Calculated properties

r2SCAN on HSE06 geometries run on magnesia (MgO), Pt substituting for Mg (PtMg), charge +1, spin 1/2, about D4h symmetry, nucleus: Mg with 6 O at 2.02 to 2.11 Å, 4.28 Å from the atom with the most spin, mean of 2 alike finished: e²qQ/h for ²⁵Mg = -4.39 MHz, Voronoi spin population of the atom = 0.011 electrons